(101) face of alpha-cristobalite SiO2 carrying 4.9 hydroxyls per square nanometre as single silanols, O atom (in Cl3HfMgO; bonded to Hf and Mg) of the adsorbed product of the step Mg-O-H* + HfCl4 → Mg-O-HfCl3* + HCl (earlier: MgCp2 binds at O-H and loses Cp as CpH, then H2O replaces the grafted group's Cp with OH, releasing CpH), adsorbate coverage of 0.61 per nm² | PBEsol ΔSCF on r2SCAN+rVV10 geometries (remark: its lab check passed, but had no case like this; the product may have lower forms) | O 1s BE (vs. E_vac of the adsorbate-free surface, one-point calibration to experiment) 536.06 eV | O 1s chemical shift referenced to the substrate's own O 1s line -1.89 eV